| crystal | space group | theory | result |
|---|---|---|---|
| cubic Au1 Br6 Cs2 In1 | Fm-3m, cubic | r2SCAN+rVV10 | mean atomic volume 32.8 A^3/atom |
| LiZnP | P63mc | r2SCAN+rVV10 | formation energy from the elements -0.61 eV atom⁻¹ |